First-principles data

- cubic Fe1 Ni3 (space group Fm-3m): GGA-PBE average electron speed at the Fermi level 2.482 10⁵ m/s, maximum spin magnetic moment on a single atom 2.847 μ_B, ΔE (vs. Pmmn phase) 95.11 meV per atom [measured: Fe1 Ni3 (phase not stated): ordered moment 2.91 μB (for Fe)]
- Bi1 Sb1 Se1 Te2, 2D sheet: LDA frequency of the lowest Γ-point optical mode (negative values denote imaginary frequencies) 45.74 cm⁻¹